First-principles data

crystal & symmetry & expt. & method & remark & formation energy [eV per atom] \\
\hline
Cu$_{2}$In & I4/mmm, No. 139 & Cu2In (η, P63/mmc): formation enthalpy = -24 kJ/mol & hybrid DFT (HSE06) & doubtful: it includes the strain energy of another functional's geometry & 0.0 \\
Cs$_{2}$CaCl$_{4}$ & I4/mmm, No. 139 & - & PET-MAD-S 1.6 (machine-learned potential) & - & -2.5 \\
ZrTa$_{2}$Ga$_{4}$ & I4/mmm, No. 139 & - & optB88-vdW & doubtful: it includes the strain energy of another functional's geometry & -0.3 \\
BAl$_{3}$N$_{2}$P$_{2}$ & P3m1, No. 156 & - & RPA@r2SCAN & - & -0.4 \\
TaNbPt$_{2}$Pd$_{8}$ & C2/m, No. 12 & - & hybrid DFT (HSE06) & - & -0.5 \\
TaRuN$_{2}$ & Pmm2, No. 25 & - & MACE-MPA-0 (machine-learned potential) & doubtful: it relaxed to a cell whose proportions differ from the given one's by over 8% & -0.3 \\
Ca$_{3}$Ru$_{2}$Au & P4/mmm, No. 123 & - & rMS-RPBEl & doubtful: it includes the strain energy of another functional's geometry & 0.3 \\
MgMn$_{2}$O$_{3}$ & C2/m, No. 12 & - & optPBE-vdW & doubtful: it includes the strain energy of another functional's geometry & -2.0 \\
Sc$_{2}$Co$_{2}$MnFeGe$_{4}$ & C222, No. 21 & - & hybrid DFT (HSE06) & not the ground state & -0.5 \\
CsBrF$_{2}$ & P6$_{3}$/mmc, No. 194 & - & DFT (r2SCAN) & - & -1.9 \\
NbHfTaC$_{3}$ & Imm2, No. 44 & - & hybrid DFT (HSE06) & - & -0.9 \\
Ti$_{3}$MoCo$_{2}$ & Fmm2, No. 42 & - & DFT (PBEsol) & - & -0.3 \\
CdMg$_{2}$S$_{2}$Se & R3m, No. 160 & - & hybrid DFT (HSE06) & - & -1.2 \\
Ba$_{4}$Te$_{3}$S & Pm-3m, No. 221 & - & DFT (PBEsol) & - & -1.8 \\
KHg$_{2}$InSe$_{4}$ & I222, No. 23 & - & PET-OMat-S+D3(BJ) (machine-learned potential) & - & -0.5 \\
Ti$_{3}$Si & I4/mmm, No. 139 & - & MS2 & doubtful: it includes the strain energy of another functional's geometry & -0.4 \\
YNi4Ge & Cmmm & - & hybrid DFT (HSE06) & - & -0.5 \\
MgCuTeF & P4/nmm, No. 129 & - & DFT (r2SCAN) & - & -1.5 \\
Pb$_{2}$ZnSSe$_{2}$ & P-3m1, No. 164 & - & DFT-LDA & - & -0.5 \\
Hf$_{4}$Nb$_{4}$InGa & Cmmm, No. 65 & - & DFT (r2SCAN) & - & -0.2 \\
PtAg4Sn & C2/m & - & WC & doubtful: it includes the strain energy of another functional's geometry & -0.1 \\
HgTa$_{2}$O$_{6}$ & Imm2, No. 44 & - & GAM & - & -1.9 \\
NaMoIn2F6 & Fm-3m & - & r2SCAN+rVV10 & - & -2.4 \\
Mg$_{2}$MoPt$_{3}$ & P4/mmm, No. 123 & - & r2SCAN+SOC & - & -0.6 \\